Simulation summary

Formula	Space group	Case	Theory	Remark	Result
TaNO	C2/m	-1.6% biaxial strain in the (100) plane	DFT (r2SCAN)	-	energy relative to the unstrained cell 8.289 meV/atom; mean in-plane stress, positive in tension -5.931 GPa
hexagonal Fe3Ge	-	under uniaxial strain of +2.4% in the [0001] direction, other dimensions fixed	DFT-PBEsol	doubtful	energy relative to the unstrained cell 6.796 meV/atom
CaLaPt2Ni6B2	No. 191	biaxial ε∥ = +1%, (0001) plane	PET-OMat-S (machine-learned potential)	-	energy relative to the unstrained cell 2.246 meV/atom; mean in-plane stress, positive in tension 2.577 GPa
Fe3CoN4	No. 215	+1.5% biaxial strain parallel to (001), zero out-of-plane strain	DFT (r2SCAN)	doubtful	energy relative to the unstrained cell 7.725 meV/atom
V3Cr5	No. 123	biaxial ε∥ = +1%, (110) plane	SevenNet-0 (machine-learned potential)	-	energy relative to the unstrained cell 0.322 meV/atom; mean in-plane stress, positive in tension 0.430 GPa
VNiSi	No. 62	[001]–[100] shear strain: +0.75%	PET-OMAD-S (machine-learned potential)	-	energy relative to the unstrained cell 0.205 meV/atom; shear stress 0.725 GPa
hexagonal lithium antimonide	-	+3.6% biaxial strain parallel to (0001), zero out-of-plane strain	DFT (LDA)	-	energy relative to the unstrained cell 13.76 meV/atom; mean in-plane stress, positive in tension 3.080 GPa
GdY2Ag3In3	No. 38	biaxial ε∥ = +1%, (001) plane	PET-OMat-S (machine-learned potential)	-	energy relative to the unstrained cell 1.541 meV/atom; mean in-plane stress, positive in tension 1.007 GPa
tetragonal calcium titanium oxide	-	under uniaxial strain of +1.5% in the [110] direction, other dimensions fixed	MACE-MPA-0 (machine-learned potential)	-	energy relative to the unstrained cell 2.330 meV/atom; uniaxial stress, positive in tension 4.249 GPa
beta-tellurium dioxide	-	biaxial ε∥ = -3%, (001) plane	MACE-MPA-0+D3(BJ) (machine-learned potential)	-	energy relative to the unstrained cell 8.189 meV/atom; mean in-plane stress, positive in tension -2.785 GPa
CdZrN2	I41/amd	+1.5% uniaxial strain along [001]	DFT (r2SCAN)	-	energy relative to the unstrained cell 0.952 meV/atom; uniaxial stress, positive in tension 1.694 GPa
C17H15NO4	P1	+2% biaxial strain in the (001) plane	rVV10	-	energy relative to the unstrained cell 0.208 meV/atom; mean in-plane stress, positive in tension 0.236 GPa
NiAs-type IrSn	-	biaxial ε∥ = -1.5%, (11-20) plane	PET-OMAD-S (machine-learned potential)	-	energy relative to the unstrained cell 4.775 meV/atom; mean in-plane stress, positive in tension -2.809 GPa
ZnCdGe2P2As2	No. 5	[010]–[100] shear strain: +4.5%	CHGNet 0.3.0 (machine-learned potential)	-	energy relative to the unstrained cell 1.256 meV/atom; shear stress 0.387 GPa
PtPd2Zn6	C2/m	-0.75% biaxial strain in the (001) plane	SevenNet-l3i5 (machine-learned potential)	-	energy relative to the unstrained cell 0.492 meV/atom; mean in-plane stress, positive in tension -0.723 GPa
Pb4Cu4TeSSe4	No. 2	biaxial ε∥ = +1.2%, (100) plane	DFT (r2SCAN)	-	energy relative to the unstrained cell 0.797 meV/atom; mean in-plane stress, positive in tension 0.487 GPa